Formula  Case  Method  Mean q_B(Ti) [e]  Mean q_B(Hf) [e]  Mean q_B(Zr) [e]  Mean q_B(O) [e]
titanium-doped Hf₀.₅Zr₀.₅O₂ in the polar Pca2_1 phase, Ti on 12.5% of cation sites  epitaxially strained to the (001) plane of the polar phase at -2% biaxial strain, in its own lowest-energy orientation, single Hf₁₄Zr₁₄Ti₄O₆₄ SQS  r2SCAN+rVV10  2.36  2.73  2.69  -1.33